{"compound": "monoclinic CoGe", "space_group": "C2/m", "system": "(100) surface, 16.9 Å film", "method": "DFT-r2SCAN", "E_vac − EF [eV]": 4.53}
{"compound": "MnFeGaBi", "space_group": "Pmn21", "system": "(100) surface, 8.2 Å film", "method": "DFT-PBE", "E_vac − EF [eV]": 4.21}
{"compound": "intermetallic FeCoPd2", "space_group": "Pmmm", "system": "(110) surface, 8.8 Å film", "method": "DFT (LDA)", "E_vac − EF [eV]": 5.26}
{"compound": "TiBi2AlO6", "space_group": "R-3", "system": "(11-20) surface, 8.3 Å film", "method": "DFT-r2SCAN", "E_vac − EF [eV]": 4.18}
{"compound": "TaMoAs2I2", "space_group": "Cm", "system": "nanosheet, 1 layer", "method": "DFT (LDA)", "remark": "doubtful", "E_vac − EF [eV]": 3.37}
{"compound": "FeCoN (iron cobalt nitride)", "space_group": "Pmn2_1", "system": "(100) surface, 4.2 Å film", "method": "DFT (LDA)", "E_vac − EF [eV]": 4.33}
{"compound": "W2MoGe2Si4", "space_group": "Fmm2", "system": "(100) surface, 6.9 Å film", "method": "DFT-r2SCAN", "E_vac − EF [eV]": 4.30}
{"compound": "HfZrSi2 (hafnium zirconium silicide)", "space_group": "P2_1/m", "system": "(010) surface, 3.8 Å film", "method": "DFT-PBE", "E_vac − EF [eV]": 3.93}